Calculated properties

* Ni3Cu3Sn2 (space group R-3m), at 16 GPa: PBE density of states within about 0.2 eV of the Fermi level 0.387 states/eV per atom
* LiCuTi4S8 (space group F-43m): PBE lattice constant a 10.09 Å, density 3.352 g/cm³, mean distance to the nearest neighbour 2.341 Å
* LiFeAs2O7 (space group C2): PBE mean distance from the Fe site to its 6 nearest neighbours 2.029 Å
* CaPd2P2 (space group I4/mmm): PET-OMat-S (machine-learned potential) (remark: without LO-TO splitting) highest zone-center phonon 425 cm⁻¹
* CsGaF4 (space group I-4m2): PBE elastic constant C13 7.13 GPa, elastic constant C33 16.08 GPa, elastic constant C44 3.12 GPa, Poisson's ratio (Hill average) 0.344, longitudinal speed of sound in a polycrystal 2.230 km/s, transverse speed of sound in a polycrystal 1.088 km/s
* ZrSnS4, two-dimensional crystal, +2% uniaxial strain in its plane, at right angles to a shortest lattice vector, other dimensions held: PBE energy relative to the unstrained cell 2.576 meV/atom, uniaxial stress, positive in tension 1.071 N/m
* Ru2Ni (space group P-3m1): PET-OMat-S (machine-learned potential) (remark: without LO-TO splitting) highest zone-center phonon 241 cm⁻¹
* ordered W0.5Mo0.5S2, two-dimensional crystal: PBE electron affinity 4.10 eV
* BaIn2 (space group P4/nmm), -4.5% uniaxial strain along [110]: PET-OMAD-S (machine-learned potential) (remark: without LO-TO splitting) highest zone-center phonon 135 cm⁻¹
* Ta2WMoP4 (space group P3m1): PBEsol formation energy -0.81 eV per atom
* ordered Hf0.5Zr0.5O2 (space group Pc), +1% biaxial strain in the (100) plane: MACE-MPA-0 (machine-learned potential) energy relative to the unstrained cell 2.707 meV/atom, mean in-plane stress, positive in tension 3.551 GPa
* VW2MoSe8 (space group P3m1): PBE+D3(BJ) magnetic moment 0.07 μB per atom